Calculated properties

At the DD-PBE0 on HSE06 geometries level, Au on In's site in zinc-blende InP (space group F-43m) (charge +1, spin 3/2, about Td symmetry, nucleus: In with 4 P at 2.56 to 2.57 Å, 8.33 Å from the atom with the most spin, mean of 12 alike) (remark: the ground state is unsure; the isotropic part lacks core polarization) shows a Fermi contact hyperfine parameter a of ¹¹⁵In of -1.33 MHz and an axial component of the ¹¹⁵In hyperfine tensor, (A∥ − a_iso)/2 of 0.68 MHz.